Simulation summary

At the PW91 level, NbAl5 [P6322] shows a calculated band-gap energy of 0.00 eV.